* α-In2Se3-type Al2Se2Te monolayer ordered Se-Al-Se-Al-Te upward, polar phase with the 4-coordinated metal on the bottom, coherent switching at fixed cell from the state with the 4-fold metal below and 6-fold above, s: path length over all atoms: r2SCAN+rVV10 (remark: not checked against measurements) vertical position of the middle anion relative to the mean of the two metal heights (positive up) at s = 0.34 Å 0.38 Å, vertical position of the middle anion relative to the mean of the two metal heights (positive up) at s = 0.69 Å 0.35 Å, vertical position of the middle anion relative to the mean of the two metal heights (positive up) at s = 1.03 Å 0.31 Å, vertical position of the middle anion relative to the mean of the two metal heights (positive up) at s = 1.38 Å 0.25 Å, vertical position of the middle anion relative to the mean of the two metal heights (positive up) at s = 1.84 Å 0.15 Å, vertical position of the middle anion relative to the mean of the two metal heights (positive up) at s = 2.17 Å 0.07 Å